First-principles data

r2SCAN with a full core hole run on In-Ga-Zn oxide (amorphous, 5:1:6 metal atomic ratio), O atom (neighbours Zn at 1.87 Å (which has 4 O), In at 2.03 Å (5 O), In at 2.14 Å (6 O); 2.9 Å from the defect) at an O vacancy (charge +2; the missing O was bonded to 2 In and 1 Ga; nearest metals In at 2.2 Å, Ga at 2.5 Å, Zn at 3.2 Å, Zn at 3.3 Å and In at 3.3 Å) (remark: such values missed their lab check; a learned potential made the glass; includes a lasting rearrangement of the glass) finished: shift of the onset of the O K-edge absorption (relative to the same atom without the defect) = -0.41 eV, shift of the centroid of the O K-edge absorption (relative to the same atom without the defect) = 0.15 eV